Calculated properties

1. α-cristobalite SiO2(101) slab with 4.9 single Si–OH groups per square nanometer of surface, reaction Ge-O-H* + GaMe3 → Ge-O-GaMe2* + CH4 (next cycle's ligand exchange; following O-H* + GeCl4 → O-GeCl3* + HCl and then O-GeCl3* + H2O → O-GeCl2(OH)* + HCl and then O-GeCl2(OH)* + H2O → O-GeCl(OH)2* + HCl and then O-GeCl(OH)2* + H2O → O-Ge(OH)3* + HCl; the grafted Ge is bonded to one O of the surface), simulation box cross-sectional area: 1.63 nm2: rev-vdW-DF2//r2SCAN+rVV10 (remark: r2SCAN+rVV10 missed its lab check on barriers) reaction barrier with respect to the adsorbed initial state 0.67 eV, TS energy relative to isolated reactants -0.01 eV, activation barrier for the reverse reaction, starting from the adsorbed products 1.45 eV, overall activation energy (maximum energy increase from any state to any later state, including desorption) 0.67 eV